First-principles data

Formula & Space group & System & Theory & Mean atomic volume [Å3/atom] \\
\hline
InAl$_2$P$_2$As & I$\bar{4}$m2 & -3.6% uniaxial strain along [110] & DFT-PBEsol & 22.6 \\
Cs$_3$RbS$_2$ & P$\bar{4}$m2 & - & PET-MAD-S 1.6 (machine-learned potential) & 43.9 \\
CaCu$_4$P$_2$ & R$\bar{3}$m & -0.5% biaxial strain in the (0001) plane & r2SCAN+D3(BJ)-ATM & 14.4 \\
BaCu4P2 & Cmmm & - & DFT-HSE06 & 17.8 \\
In$_6$NP$_5$ & Pmm2 & - & r2SCAN+D3(BJ)-ATM & 23.5 \\
SrAg$_2$GaIn & Imm2 & - & DFT (LDA) & 22.0 \\
CsRbOsO$_2$F$_4$ & Cm & - & SOGGA11 & 24.5 \\
CaZn$_3$S$_4$ & Amm2 & - & DFT-r2SCAN & 22.2 \\